DFT results

rhombohedral IrAlSi6 (02-21) (R-3, no. 148); r2SCAN; vacuum work function: 4.5 eV
olivine-type Mn2GeTe4 (101); r2SCAN; vacuum work function: 5.0 eV
tetragonal Sc2MgIr2Sb2 (110) (I-42d, no. 122); r2SCAN; vacuum work function: 3.9 eV
AlGe3O8 (Cmmm), (010) surface; r2SCAN+rVV10; vacuum work function: 8.5 eV
orthorhombic CoNiPt (010) (Cmcm, no. 63); r2SCAN; vacuum work function: 5.1 eV
cubic Nb6InSb (211) (Pm-3, no. 200); PBEsol; vacuum work function: 4.0 eV
orthorhombic ThTe2S (010) (Cmcm, no. 63); r2SCAN+rVV10; vacuum work function: 4.2 eV
HfZrO (Cmmm), (110) surface; r2SCAN; vacuum work function: 4.0 eV
AlB2-type MgB2 (P6/mmm), (10-11) surface; r2SCAN; vacuum work function: 3.5 eV
orthorhombic Ti4GeN2 (130) (Cmcm, no. 63); r2SCAN; vacuum work function: 3.8 eV
orthorhombic PdSnSe (010) (Pca21, no. 29); r2SCAN+rVV10; vacuum work function: 5.5 eV
orthorhombic CaYZn4 (121) (Immm, no. 71); r2SCAN; vacuum work function: 3.1 eV